When BaGeAs2O8 in C2/m (+1.6% biaxial strain parallel to (001)) is calculated with r2SCAN, the longest distance from As to its first shell of neighbours is 1.726 Å and the strain normal to the (001) plane is -0.831 %. When TeAsI in P2_1/m (-1.2% biaxial strain parallel to (100)) is calculated with HSE06+D3, the longest distance from As to its first shell of neighbours is 3.180 Å and the strain normal to the (100) plane is 1.559 %. When TaNb3AsP3 in Cm (pressurized to 15 GPa) is calculated with r2SCAN, the longest distance from As to its first shell of neighbours is 2.554 Å and the change in volume is -6.581 %. We ran r2SCAN on In2BSbAs2 in Imm2 (uniaxially strained by +1% along [100]) and found that its longest distance from As to its first shell of neighbours is 2.609 Å and its mean transverse strain is -0.242 %. We ran r2SCAN on La4As2SbBi in P2/m (uniaxially strained by -1.2% along [100]) and found that its longest distance from As to its first shell of neighbours is 3.139 Å and its mean transverse strain is 0.354 %. We ran r2SCAN on Mo2As3 (molybdenum arsenide) in C2/m (uniaxially strained by +1% along [001]) and found that its longest distance from As to its first shell of neighbours is 2.607 Å and its mean transverse strain is -0.256 %. When AlAsSSe3 in P1 is calculated with HSE06, the longest distance from As to its first shell of neighbours is 2.332 Å. When Sr2AuAsO6 in C2/m (+1.5% biaxial strain parallel to (010)) is calculated with HSE06, the longest distance from As to its first shell of neighbours is 1.904 Å and the strain normal to the (010) plane is -1.115 %.